hybrid DFT (HSE06) predicts that Ca2TiSnSi2O10 in P-1 has a static k value of 15.2.
r2SCANh predicts that Al2GeTe in I-42d has a static k value of 11.9.
r2SCAN+D4 gives LiBiI4 in P2/m a static k value of 14.6.
HSE06+D3 gives CuHgTeI in Pmma a static k value of 10.8.
PBE0 gives Ca2ScNbSi2O10 in P-1 a static k value of 15.6.
PBE0 gives LuZnF5 in C2/c a static k value of 8.4.
DFT (r2SCAN) predicts that MgAlF5 in C2/c has a static k value of 7.8.
DFT (r2SCAN) gives Mg2W3O8 in P63mc a static k value of 10.1.
r2SCAN+rVV10 predicts that Rb2TiAs2 in Ibam has a static k value of 14.8.
r2SCAN+U, with HSE06's ε∞ gives iron(III) niobate in Pmmn a static k value of 128.9.
DFT (r2SCAN) predicts that sodium metavanadate in R3c has a static k value of 16.4. Experiment gives NaVO3 (C2/c) a static permittivity of 17 (single crystal, along c).
DFT (r2SCAN) gives GaAlO3 in Cc a static k value of 6.0.
HSEsol predicts that strontium cyanamide in Pnnm has a static k value of 7.6.
r2SCANh predicts that GeNbWO5N in Cc has a static k value of 30.0.
PBE0 gives Ca4HfTi3Si4O20 in P-1 a static k value of 28.1.
r2SCANh gives ZnMo3Se4 in P1 a static k value of 16.9.
r2SCAN+rVV10 predicts that CaGeTe2 in R-3m has a static k value of 68.9.
r2SCANh predicts that yttrium titanium tantalate in P3 has a static k value of 30.2. When YTiTaO6 (Pbcn) is measured, the static permittivity is 22.1 (ceramic, microwave frequency).
DFT (r2SCAN) predicts that La2MgO4 in Cmce has a static k value of 34.9.
B3LYP predicts that NaScTi15O32 in Pmm2 has a static k value of 26.2.
DFT (r2SCAN) predicts that samarium nitride in P63mc has a static k value of 22.4.
PBE0 predicts that AcZrNbO6 in P2/m has a static k value of 24.5.
r2SCANh predicts that CdGaAlSiAs4 in Pc has a static k value of 11.7.
r2SCAN0 predicts that pyrochlore-type scandium disilicate has a static k value of 20.0.